First-principles data

[PBE] α-F₂Pb [Pnma]: calculated energy gap = 4.21 eV [lab value: F2Pb (phase not stated): band gap = 5.8 eV (300 K)]
[PBE+D3(BJ)] W3MoS8 [Imm2], +2.25% biaxial strain in the (010) plane: atomic volume = 18.0 Å³/atom